Simulation summary

crystal & symmetry & experiment & method & result \\
\hline
C15 MgCu$_{2}$ & - & a = 7.05 Å (cubic Laves, MgCu2 type), density 5.76 g/cm³ (single crystal, 298 K) & PBEsol & lattice constant a 6.936 Å; density 6.027 g/cm³; mean distance to the nearest neighbour 2.593 Å \\
Sc$_{2}$GaN$_{3}$ & I4/mmm, #139 & - & r2SCAN & lattice constant a 3.148 Å; lattice constant c 13.20 Å; density 5.121 g/cm³; mean distance to the nearest neighbour 2.149 Å \\